DFT results

Rh in Fm-3m, #225, Al_Rh-O_i pair, 108-site supercell, 4.18 Å apart, sharing 1 host neighbour, O beside 4 Rh by r²SCAN => minimum O-Rh distance 1.91 Å